Q: What does BLYP+D3(BJ) give for KN3 (space group R-3m)?
A: The directionally averaged hole effective mass (harmonic mean) is 1.971 m_e, the elastic constant C11 is 22.43 GPa, the elastic constant C12 is 15.27 GPa, the elastic constant C13 is 23.41 GPa and the elastic constant C33 is 61.31 GPa.

Task: estimate the HSE06 result for Sc2SbAs (space group R-3m) (remark: doubtful: it includes the strain energy of another functional's geometry).
Answer: E_form -1.35 eV/atom

Q: What does GFN1-xTB (tight binding) give for gallium arsenide (GaAs) (space group P42/mnm, #136) (+1.2% isotropic strain within the (001) plane)?
A: The strain energy E_s is 2.036 meV atom⁻¹ and the direction-averaged in-plane stress σ_ip (positive for tension) is 1.069 GPa.

Task: estimate the r2SCAN+rVV10 result for Pb5SnTe6 (space group C2/m) (+1.5% biaxial strain in the (100) plane).
Answer: cell volume per atom 34.2 A^3/atom